When the third transition state (TS3) for H2O2 cleaving the Sc-O bond of the Sc(OH)2(H2O)-OSc(OH)2(H2O) cluster model of Sc2O3 in aqueous solution, with the O-O bond of H2O2 retained (3 further explicit waters, etchant at 1 mol/L, a path on which the metal first binds the new group; at this point: Sc-O breaks) is calculated with ωB97M-V/SMD//B3LYP-D4, the Sc-O Wiberg bond order (bond to the leaving group) is 0.07, the intrinsic atomic orbital charge on the central Sc is 1.40 e and the intrinsic atomic orbital charge on the leaving O is -0.85 e.